compound  space group  case  method  remark  result  experiment
rhombohedral SbInSe₃  R3c  -  LDA  doubtful  CBM effective mass 0.51 m₀  -
trigonal W₂TiCuAl₈  P312  -  LDA  -  cell volume per atom 14.7 Å3/atom  -
tetragonal FeGa₂Te₄  P4̄2m  uniaxial ε_[001] = -3.6%, ε⊥ = 0  TM  not the ground state  DOS within ~0.2 eV of EF 0.124 states/eV per atom; spin polarisation near the Fermi level 3.78 %; largest atomic spin magnetic moment 3.173 Bohr magnetons  -
Cu2Zn4AlSi  P-6m2  -  HSE06  doubtful: it includes the strain energy of another functional's geometry  ΔEf 0.08 eV atom⁻¹  -
monoclinic Na₂ScAsS₄  P2/m  -  HSE06  -  calculated band gap 2.16 eV  -
orthorhombic BaLaSi₂  Cmcm  -  HISS  -  cell volume per atom 29.0 Å3/atom  -
tetragonal NbMoRh₂Al₄  P4̄m2  -  PBEsol  -  cell volume per atom 14.8 Å3/atom  -
orthorhombic MnBi₂  Pnnm  -  PET-OMat-S (machine-learned potential)  not the ground state  cell volume per atom 26.6 Å3/atom  -
monoclinic Sn₄CdPbS₂Te₄  Cm  -  PBEsol  -  cell volume per atom 28.1 Å3/atom  -
rhombohedral BaSiF  R3̄m  -  PBEsol  -  DOS within ~0.2 eV of EF 0.182 states/eV per atom  -
monoclinic Ag₂CdSiSSe₃  Cm  under biaxial strain of +2% in the (001) plane, other dimensions fixed  r²SCAN  -  total energy per atom referenced to zero strain 6.963 meV atom⁻¹; average in-plane normal stress (+ tensile, − compressive) 2.163 GPa  -
tetragonal Er₂PdAg  P4/mmm  -  PBEsol  -  DOS within ~0.2 eV of EF 3.577 states/eV per atom; spin polarisation near the Fermi level -85.40 %; largest atomic spin magnetic moment 2.498 Bohr magnetons  -
monoclinic AgGaS₂  Cc  -  TPSSh  -  calculated direct band gap 1.950 eV  AgGaS2 (chalcopyrite, I-42d): band gap = 2.73 eV (300 K)
tetragonal Ti₂Rh  I4/mmm  -3.6% biaxial strain parallel to (001)  LAK  doubtful: the average over energy may be far from the value at the Fermi level itself, and can even change the other way  DOS within ~0.2 eV of EF 0.454 states/eV per atom  -
rhombohedral Cd₂HfSnO₆  R3  +3% biaxial strain parallel to (0001)  PBEsol  -  cell volume per atom 12.8 Å3/atom  -
D03 Fe₃Al  -  -  r2SCAN+SOC  -  net magnetization 1.87 μ_B/atom  saturation moment per atom = 1.3 μB